First-principles data

the isolated neutral Mn–Rh diatomic system (lowest state found, referenced to the free atoms) was studied in scalar-relativistic MP2 (remark: not checked against measurements), where its interaction energy at a separation of 0.7 Å equals 539.5 eV, its interaction energy at a separation of 0.8 Å equals 303.5 eV, its interaction energy at a separation of 0.9 Å equals 177.0 eV, its interaction energy at a separation of 1 Å equals 105.1 eV, its interaction energy at a separation of 1.1 Å equals 61.34 eV and its interaction energy at a separation of 1.2 Å equals 34.62 eV.
a 4-layer stack of MoSe2 in AbA BcB CbC BcB stacking (sites lettered from the bottom, anions in capitals) was studied in rev-vdW-DF2 (remark: not checked against measurements), where its atom-averaged electrostatic potential of layer 2 minus that of layer 1 (counting from the bottom) equals -42.8 mV, its atom-averaged electrostatic potential of layer 3 minus that of layer 2 (counting from the bottom) equals -1.9 mV and its atom-averaged electrostatic potential of layer 4 minus that of layer 3 (counting from the bottom) equals -9.7 mV.
Within GGA-PBEsol, the band of the Si-H stretch of SiH bonded to three Si (2 modes per cell) at the reacting site before the step H* + H* → H2(g) (at the two atoms of one dimer (Si-H and Si-H)) on (001)-oriented silicon (2×1 surface, bare apart from the active site) (slab model with a cell area of 2.4 nm²) is found to have an average bond length for the stretching mode of 1.506 Å.
V_O+2F near the interface of a-SiO2 on a-InGaZnO4 (model 2) (at a depth of 6.6 Å in amorphous InGaZnO4 from interface 1) was studied in HISS (remark: one site in one model; a nearby site is lower; a lower state of another sort isn't counted; a lower structure may be missing; not checked against measurements), where its passivation energy with respect to molecular F2 for E_F at midgap of amorphous InGaZnO4 (exothermic < 0) equals -6.93 eV and its reaction energy of defect + 2 HF → passivated defect + H2 (negative if exothermic), Fermi level at mid-gap of amorphous InGaZnO4 equals -0.85 eV.
One impact of a neutral 50 eV Ar atom on clean monoclinic HfO2(-111) surface (θ = 0° from the surface normal, impact parameter b = 0.83 Å (O, depth 1.0 Å) and 1.46 Å (Hf, depth 1.5 Å), T_slab = 0 K, depth = 0 at the topmost host atom, negative above) was studied in r2SCAN molecular dynamics (remark: one trajectory, not a mean), where its depth coordinate of the projectile at time 26.5 fs equals 0.69 Å, its depth coordinate of the projectile at time 31.8 fs equals 0.97 Å, its depth coordinate of the projectile at time 93.7 fs equals 2.69 Å, its depth coordinate of the projectile at time 214.4 fs equals 1.00 Å, its depth coordinate of the projectile at time 279.7 fs equals -0.44 Å and its depth coordinate of the projectile at time 339.9 fs equals -2.82 Å.
Within PBE0-D3(BJ)//ωB97X-D3(BJ), the gas-phase dissociative ionization e⁻ + AsOF → AsO + F⁺ + 2 e⁻ (remark: not checked against measurements) is found to have an E_th (thermochemical, 0 K) of 22.16 eV.
N2H4 on Cu(111) was studied in r2SCAN+rVV10//rev-vdW-DF2 (remark: the same calculation in rev-vdW-DF2 missed its lab check on binding energies), where its adsorption free energy in the harmonic approximation at 200 °C and 10 Pa equals 0.17 eV, its adsorption free energy in the harmonic approximation at 300 °C and 10 Pa equals 0.40 eV and its adsorption free energy in the harmonic approximation at 400 °C and 10 Pa equals 0.62 eV.
Within r2SCAN-D4//ωB97X-D3(BJ), the formation of RhH(SiHCl2)(acac)(cod) from Rh(acac)(cod) and SiH2Cl2 by gas-phase oxidative addition (acac: acetylacetonate, cod: 1,5-cyclooctadiene) (remark: the same calculation in ωB97M-V missed its lab check on activation energies) is found to have a H(TS) − H(separated reactants) at 298 K on the singlet (S = 0) surface of 1.5 kJ/mol.
the reaction Al(acac)Cl* → AlCl* + acac* on Al/Sc-terminated Al3Sc(111) (acac: acetylacetonate) was studied in rev-vdW-DF2 (remark: this method puts whole depositions too far uphill), where its reaction energy for separately adsorbed reactants and products equals 0.13 eV.
Within HSE06 on r2SCAN geometries, Ag_Zn at the (111) CTB in ZnSe (space group F-43m, #216) (twinned by rotation, not reflection, net charge -1) (remark: not checked against measurements) is found to have a dopant segregation energy at the site closest to the fault plane, taken from the side of the polar fault with the lower dopant energy, negative values meaning segregation is favored of -0.008 eV.
Within vdW-DF2, HexSH adsorbed on bare β-Mo2N(001) (coverage 0.69 per nm², reacted: split into C6H13S (on Mo) and H (on Mo), 1 S-H bond opened) (remark: the same calculation in r2SCAN+rVV10 missed its lab check; the surface is metastable, as it has a lower form; other products may be lower) is found to have an adsorption energy with surface reaction, referenced to the gas-phase molecule (exothermic negative) of -2.21 eV.
an unsupported (010) nanosheet comprising 6 cationic layers of m-Hf0.5Zr0.5O2 (P21/c) (alternate-plane Hf/Zr ordering, 2×1 lateral supercell, bare surfaces) was studied in r2SCAN+rVV10 (remark: this method missed its lab check), where its relative change in interlayer spacing from the bulk value for cation layers 1 and 2 (layer 1 at the surface, mean of the two faces) equals -8.0 %, its relative change in interlayer spacing from the bulk value for cation layers 2 and 3 (layer 1 at the surface, mean of the two faces) equals 1.9 % and its relative change in interlayer spacing from the bulk value for cation layers 3 and 4 (layer 1 at the surface, mean of the two faces) equals -0.7 %.
A surface O atom (bonded to 2 Al; 0.9 Å below the surface's top heavy atom) of bare amorphous Al2O3 was studied in PBEsol ΔSCF on r2SCAN+rVV10 geometries (remark: one small patch, and a learned potential made the glass), where its vacuum-referenced O 1s core-level binding energy calibrated against one experimental peak equals 536.98 eV and its O 1s CLS relative to the substrate component equals 0.09 eV.
A surface Si atom (bonded to 4 O, and to C of the adsorbate; 1.4 Å below the adsorbate-free surface's top heavy atom) beside intact adsorbed 1,3-dimethylimidazol-2-ylidene on amorphous SiO2 with 4.1 OH per nm² (coverage 0.69 per nm²) was studied in r2SCAN ΔSCF on r2SCAN+rVV10 geometries (remark: its lab check passed, but had no case like this; one small patch, and a learned potential made the glass; the surface is metastable, as it has a lower form; at best metastable, as a reacted form is lower), where its E_B(Si 2p3/2) (adsorbate-free surface E_vac = 0, calibrated to one experimental line) equals 108.44 eV, its Si 2p3/2 CLS relative to the substrate component equals -0.42 eV, its Si 2p3/2 XPS shift due to initial-state effects, measured from the substrate's own peak equals -0.14 eV and its final-state term of ΔE_B(Si 2p3/2) relative to the substrate peak equals -0.28 eV.
Within r²SCAN, a Ga atom (with a share of the trapped electrons; neighbours O at 1.84, 1.86 and 1.94 Å; nearest metal Ga at 2.47 Å; 2.68 Å from the defect) at an O vacancy holding one H (charge -1; as H on metal; the missing O was bonded to 1 In, 1 Ga and 2 Zn; nearest metals In at 1.8 Å, Zn at 2.0 Å, Zn at 2.3 Å, Ga at 2.7 Å and Ga at 3.5 Å) in amorphous multicomponent oxide with In, Ga and Zn cations in a mole ratio of 2:1:1 (remark: not checked against measurements; a learned potential made the glass; it may ionize in a larger cell; metals trap two of the electrons, and in HSE06 such forms are almost never as stable as charge +1; without the cell's charged background, about 0.2 eV higher per unit of positive charge; with the core hole its sign may differ) is found to have a Ga 1s BE shift (initial state only) vs. mean Ga BE of the defect-free film of -0.24 eV and an initial-state Ga 1s core-level shift (CLS) from the same atom's binding energy in the pristine structure of -0.17 eV.
The reaction RuCp2 → C10H9Ru* + H* (by C-H scission, with the H going to the surface's N; RuCp2 = bis(cyclopentadienyl)ruthenium) at a full inhibitor layer of aniline (bound by aniline → C6H6N* + ½ H2; 4.5 per nm²), less one molecule per cell, on clean TiN(100) (1.78 nm² periodic slab model) was studied in r2SCAN+rVV10, where its Bader charge of the reacting Ti atom at the transition state equals 1.91 e, its Bader charge of the reacting N atom at the transition state equals -1.73 e, its Bader charge of the reacting C atom at the transition state equals -0.50 e and its Bader charge of the reacting H atom at the transition state equals 0.37 e.
the gas-phase dissociative ionization e⁻ + TiCl2(OH)2 → TiCl(OH)2 + Cl⁺ + 2 e⁻ was studied in r2SCAN-D4//ωB97X-D3(BJ) (remark: not checked against measurements), where its E_th (thermochemical, 0 K) equals 17.38 eV.
the reaction RuO(OH)* → RuO* + OH* on Ru(10-11) was studied in rev-vdW-DF2, where its Ru–O distance in the transition state, breaking bond equals 2.70 Å, its imaginary frequency of the transition state (magnitude, rigid slab) equals 164 cm^-1, its Bader charge on the adsorbate in the transition state (net) equals -1.00 e and its ZPE difference between transition state and initial state equals -0.04 eV.
the gas-phase dissociative electron attachment e⁻ + IrCp(PF3) → IrCp + PF3⁻ was studied in PBE0-D3(BJ)//ωB97X-D3(BJ) (remark: not checked against measurements; a ground state's spin is unsure), where its E_th (thermochemical, 0 K) equals 3.15 eV.
Si-Si dimer bond cleavage by aqueous OH⁻ at SiH-Si in the H-terminated nine-atom Si(100) cage cluster model of silicon (3 additional explicit H₂O, etchant at 1 mol L⁻¹, associative reaction path) was studied in B3LYP-D4/C-PCM (remark: this method missed its lab check), where its G(top) − G(bottom) at 25 °C for the two points that set the ωB97M-V barrier equals 60.4 kJ/mol.
Within ωB97M-V//ωB97X-D3(BJ), gaseous InH3(PMe3) (name: trihydrido(trimethylphosphine)indium) (remark: not checked against measurements; the ion is at best metastable) is found to have a VDE of the anionic complex of weakly interacting fragments of 1.40 eV.
the gas-phase dissociative ionization e⁻ + TiCl3(OSiMe3) → TiCl3 + OSiMe3⁺ (rearranged) + 2 e⁻ was studied in r2SCAN-D4//ωB97X-D3(BJ) (remark: not checked against measurements), where its E_th (thermochemical, 0 K) equals 11.07 eV.
gaseous Ni(MeCp)(allyl) was studied in ωB97M-V//PBE0-D3(BJ), where its ground-state spin multiplicity (2S+1) equals 1.
An O atom (bonded to 1 In and 2 Ga; 3.36 Å from the defect) at an O vacancy (charge 0; the missing O was bonded to 3 In and 1 Ga; nearest metals In at 1.3 Å, Ga at 2.0 Å, In at 2.4 Å, In at 2.5 Å and Zn at 3.1 Å) in amorphous In-Ga-Zn oxide (In:Ga:Zn = 1:2:1) was studied in r²SCAN (remark: such values missed their lab check; a learned potential made the glass), where its electric quadrupole coupling constant C_Q of the O-17 nucleus equals 5.06 MHz and its quadrupole asymmetry parameter η equals 0.74.
the reaction Al(CH3)I* → AlI* + CH3* on Al-terminated θ-CuAl2(001) was studied in harmonic transition-state theory on r2SCAN+rVV10//rev-vdW-DF2 (remark: the same calculation in rev-vdW-DF2 missed its lab check on barriers), where its log10 of the forward rate coefficient in s⁻¹ at 200 °C equals 5.7, its log10 of the forward rate coefficient in s⁻¹ at 300 °C equals 6.8, its log10 of the forward rate coefficient in s⁻¹ at 400 °C equals 7.6 and its log₁₀(k_−1/s⁻¹), reverse step, per site with θ = 1 for each reacting adsorbate, T = 300 °C equals 9.4.
Within ωB97M(2)//PBE0-D3(BJ), the gas-phase reaction TaCl4(OEt) → TaCl3(OEt) + Cl is found to have a ΔH_diss(298 K) of the bond of 381.3 kJ/mol.
Within HSE06-D3//r2SCAN+rVV10, SiMe4 adsorbed on bare AlN(10-10) (associative (non-dissociative) adsorption at 1.08 nm⁻²) (remark: not checked against measurements; at best metastable, as a reacted form is lower in r2SCAN+rVV10) is found to have an adsorption energy (negative if bound) of -1.20 eV.
the gas-phase reaction GaCl2(NHtBu) → GaCl2(NH2) + Me2C=CH2 was studied in PBE0-D3(BJ) (remark: not checked against measurements), where its reaction enthalpy at 298 K equals 70.1 kJ/mol and its ΔS(298 K, 1 bar) for the reaction equals 174 J/(mol K).
gaseous Mo(CO)(PH3) (name: carbonyl(phosphine)molybdenum) was studied in CCSD(T)//ωB97X-D3(BJ) (remark: not checked against measurements; a ground state's spin is unsure; the neutral has a lower form), where its ionisation energy (vertical) equals 6.62 eV, its EA_vert equals 0.87 eV and its AEA (anion rearranges) equals 2.36 eV.
GaAs (F-43m) with Se on 6.25% of the As sites (1.4×10²¹ cm⁻³) (periodic array of neutral dopants, at the undoped r2SCAN lattice, no spin-orbit coupling) was studied in TASK on r2SCAN geometries (remark: not checked against measurements; the Fermi level is uncertain; the sampled k-points may miss some valleys), where its E_F − E_C equals 0.854 eV.
Within r2SCAN-D4/SMD//B3LYP-D4 with no outer waters, the aqueous conversion of [YF(H2O)7]²⁺ (dodecahedral, singlet) to [YF(H2O)8]²⁺ (capped square antiprismatic, singlet) (liquid water as the balancing species) (remark: not checked against measurements) is found to have a standard Gibbs free energy change at 25 °C of 10.6 kJ/mol.
Within transition-state theory on rev-vdW-DF2//r2SCAN+rVV10, the etch step NF3(g) → F (on 1 Ge) + NF2 (near the surface, with no covalent bond to it) (NF3 breaking its N-F bond) on bare Ge(111), with adatoms and rest atoms (2×2) (in-plane supercell area: 1.66 nm2) (remark: not checked against measurements; the path was followed in a higher electronic state) is found to have a log10 of the pseudo-first-order rate constant in s⁻¹ per free site, from the gas at 1 Torr and 25 °C of 2.2, a log10 of the pseudo-first-order rate constant in s⁻¹ per free site, from the gas at 1 Torr and 250 °C of 2.5, a log10 of the pseudo-first-order rate constant in s⁻¹ per free site, from the gas at 1 Torr and 600 °C of 2.9, a log10(k/s⁻¹) from the adsorbed state at 25 °C of 10.0 and a log10(k/s⁻¹) from the adsorbed state at 250 °C of 11.0.